DFT results

In-Ga-Zn oxide (amorphous, 2:3:1 metal atomic ratio), O atom (neighbours Ga at 1.88 Å (which has 4 O), Zn at 1.94 Å (4 O), In at 2.33 Å (5 O); 1.53 Å from the defect) at an O vacancy (charge +2; the missing O was bonded to 2 In, 1 Ga and 1 Zn; nearest metals Ga at 1.7 Å, Zn at 2.1 Å, In at 2.4 Å, In at 2.5 Å and In at 3.5 Å), 1 eV broadening, energy scale calibrated to ZnO's measured peak | LAK with a full core hole on r2SCAN geometries (remark: not checked against measurements; a learned potential made the glass; includes a lasting rearrangement of the glass) | peak cross-section of the O K-edge absorption (the only peak): 1.26 Mb
a-In-Zn-O (cation ratio In:Zn = 2:1), O atom (neighbours In at 2.07 Å (which has 5 O), In at 2.13 Å (5 O), In at 2.17 Å (5 O), In at 2.42 Å (6 O); 3.99 Å from the defect) at an O vacancy (charge +2; the missing O was bonded to 2 In and 1 Zn; nearest metals Zn at 1.5 Å, In at 2.1 Å, Zn at 2.7 Å, In at 2.9 Å and Zn at 3.1 Å), 1 eV broadening, energy scale calibrated to ZnO's measured peak | r2SCAN with half a core hole (remark: not checked against measurements; a learned potential made the glass) | peak cross-section of the O K-edge absorption (1st of 2 peaks): 0.86 Mb | peak cross-section of the O K-edge absorption (2nd of 2 peaks): 1.10 Mb